{"formula": "gas-phase reaction Al(CH3CH(CH3)O)(CH3)2 + Si(OH)(CH3)(OSiH3)2 → Al(OSi(CH3)(OSiH3)2)(CH3)2 + CH3CH(CH3)OH", "case": "second reactant: a molecular model of a silanol beside a methyl; surface modeled: a low-k organosilicate", "xc": "ωB97X-D3(BJ)", "remark": "the new group bends back onto the metal, which a surface may not allow", "Al-O distance (new bond in the first product) [Å]": 1.73, "Al-O Mayer bond order (new bond in the first product)": 1.01, "Hirshfeld charge on the Al in the first product [e]": 0.55}
{"formula": "gaseous Al(OH2)⁻", "case": "singlet, rearranged, anion of: aquaaluminium", "xc": "ωB97X-D3(BJ)", "Al-O distance [Å]": 1.793}
{"formula": "gas-phase reaction Al(CH3)3 + Si(OH)(OSiH3)3 → Al(OSi(OSiH3)3)(CH3)2 + CH4", "case": "second reactant: a molecular model of a lone silanol; surface modeled: silica", "xc": "ωB97X-D3(BJ)", "remark": "the new group bends back onto the metal, which a surface may not allow", "Al-O distance (new bond in the first product) [Å]": 1.73, "Al-O Mayer bond order (new bond in the first product)": 1.01, "Hirshfeld charge on the Al in the first product [e]": 0.56}
{"formula": "product complex of the gas-phase reaction Al(CH3CH(CH3)O)(CH3)2 + SiF(OSiH3)3 → Al(CH3)2F + Si(OSiH3)3(OCH(CH3)2)", "case": "singlet; second reactant: a molecular model of a fluoride; surface modeled: silica", "xc": "ωB97X-D3(BJ)", "Al-O distance (bond that the reaction breaks) [Å]": 1.96, "Al-O Mayer bond order (bond that the reaction breaks)": 0.45, "Si-F distance (bond that the reaction breaks) [Å]": 2.74, "Si-F Mayer bond order (bond that the reaction breaks)": 0.07, "Al-F distance (bond that the reaction forms) [Å]": 1.72, "Al-F Mayer bond order (bond that the reaction forms)": 0.81}
{"formula": "solute AlF2(H2O)-OAl(OH)2(H2O) in liquid H2O", "case": "before any attack on the bond shown by the dash, its lowest tautomer has a proton moved", "xc": "B3LYP-D4/C-PCM", "Al-O distance (bond to the leaving group) [Å]": 1.817}
{"formula": "the second transition state in the aqueous cleavage of the Al-O bond of Al(OH)F(H2O)-OAl(OH)2(H2O) (a cluster model of Al2O3) by HCl", "case": "3 further explicit waters, etchant at 1 mol/L, its parts already together, a path on which the metal first binds the new group; at this point: Al-O breaks", "xc": "B3LYP-D4/C-PCM", "Al-O distance (bond to the leaving group) [Å]": 3.215, "magnitude of the imaginary frequency [cm-1]": 43}
{"formula": "product complex of the gas-phase silylation Al(CH3CH(CH3)O)(CH3)2 + Si2H6 → Al(SiH3)(CH3)2 + SiH3OCH(CH3)2", "case": "in the singlet electronic state", "xc": "ωB97X-D3(BJ)", "Al-O distance (bond that the reaction breaks) [Å]": 1.97, "Al-O Mayer bond order (bond that the reaction breaks)": 0.41, "Si-Si distance (bond that the reaction breaks) [Å]": 4.74, "Si-Si Mayer bond order (bond that the reaction breaks)": 0.00, "Al-Si distance (bond that the reaction forms) [Å]": 2.46, "Al-Si Mayer bond order (bond that the reaction forms)": 0.85}
{"formula": "first transition state in the aqueous cleavage of the Al-O bond of Al(OH)2(H2O)-OSi(OH)3 (a cluster model of a silicate of Al) by H2O2 (keeping its O-O bond)", "case": "3 further explicit waters, etchant at 1 mol/L, a path on which the metal first binds the new group; at this point: Al-O forms", "xc": "B3LYP-D4/C-PCM", "Al-O distance (bond to the leaving group) [Å]": 1.734, "magnitude of the imaginary frequency [cm-1]": 64, "Al-O distance (forming bond) [Å]": 2.737, "angle between the forming bond and the bond to the leaving group [degrees]": 82}
{"formula": "reactant complex of the gas-phase ligand exchange Al(CH3CH(CH3)O)(CH3)2 + AlH3 → AlH(CH3)2 + AlH2(CH3CH(CH3)O)", "case": "in the singlet electronic state", "xc": "ωB97X-D3(BJ)", "Al-O distance (bond that the reaction forms) [Å]": 3.60, "Al-O Mayer bond order (bond that the reaction forms)": 0.00}
{"formula": "gas-phase reaction AlF3 + H2O2 → Al(OOH)F2 + HF", "xc": "ωB97X-D3(BJ)", "Al-O distance (new bond in the first product) [Å]": 1.76, "Al-O Mayer bond order (new bond in the first product)": 1.42, "Hirshfeld charge on the Al in the first product [e]": 0.72, "H-F distance (new bond in the second product) [Å]": 0.93, "H-F Mayer bond order (new bond in the second product)": 0.97}
{"formula": "first transition state in the aqueous cleavage of the Al-O bond of [Al(OH)3-OSi(OH)3]⁻ (a cluster model of a silicate of Al) by H2O2 (keeping its O-O bond)", "case": "3 further explicit waters, etchant at 1 mol/L, a path on which the metal first binds the new group; at this point: Al-O forms and 3 H transfers", "xc": "B3LYP-D4/C-PCM", "Al-O distance (bond to the leaving group) [Å]": 1.844, "magnitude of the imaginary frequency [cm-1]": 829, "Al-O distance (forming bond) [Å]": 2.021, "angle between the forming bond and the bond to the leaving group [degrees]": 175}
{"formula": "gaseous Al(CH3CH(CH3)O)(N(CH3)2)2", "xc": "PBE0-D3(BJ)", "Al-O distance (centre to ligand) [Å]": 1.69, "Al-N distance (centre to ligand) [Å]": 1.775, "intrinsic atomic orbital charge on the central Al [e]": 1.27, "Bader charge on the central Al [e]": 2.46}
{"formula": "third transition state in the aqueous cleavage of the Al-O bond of Al(OH)2(H2O)-OAl(OH)2(H2O) (a cluster model of Al2O3) by H2O2 (keeping its O-O bond)", "case": "3 further explicit waters, etchant at 1 mol/L, a path on which the metal first binds the new group; at this point: Al-O breaks", "xc": "B3LYP-D4/C-PCM", "Al-O distance (bond to the leaving group) [Å]": 2.669, "magnitude of the imaginary frequency [cm-1]": 89}
{"formula": "first intermediate in the aqueous cleavage of the Al-O bond of [Al(OH)3-OSi(OH)3]⁻ (a cluster model of a silicate of Al) by HF with H3O⁺", "case": "3 further explicit waters, etchant at 1 mol/L, its parts already together, a path on which the metal first binds the new group; at this point: with the bond whole and a new group other than water on the metal", "xc": "B3LYP-D4/C-PCM", "Al-O distance (bond to the leaving group) [Å]": 1.729, "Al-F distance (new bond) [Å]": 1.699, "angle between the new bond and the bond to the leaving group [degrees]": 112}
{"formula": "gas-phase reaction Al(CH3CH(CH3)O)(CH3)2 + cyclo[NHSiH2NHSiH2] → Al(NHSiH2NHSiH2OCH(CH3)2)(CH3)2", "case": "second reactant: a molecular model of a silazane ring of two Si; surface modeled: silicon nitride", "xc": "ωB97X-D3(BJ)", "Al-O distance (reacting bond in the first reactant) [Å]": 1.70, "Al-O Mayer bond order (reacting bond in the first reactant)": 1.14, "Hirshfeld charge on the Al in the first reactant [e]": 0.61}
{"formula": "first saddle point on the reaction path for Al–O bond rupture by HCl in water-solvated AlF2(H2O)-OAl(OH)2(H2O) (cluster model for Al2O3)", "case": "3 further explicit waters, etchant at 1 mol/L, its parts already together, a path on which the metal first binds the new group; at this point: Al-Cl forms", "xc": "B3LYP-D4/C-PCM", "Al-O distance (bond to the leaving group) [Å]": 1.855, "magnitude of the imaginary frequency [cm-1]": 60, "Al-Cl distance (forming bond) [Å]": 3.087, "angle between the forming bond and the bond to the leaving group [degrees]": 67}